- GeHgLi2Te4 (space group I-42m): r2SCAN+rVV10 formation energy -0.5 eV per atom
- AgK7O48Te8V8 (space group P-3): r²SCAN formation energy -1.8 eV per atom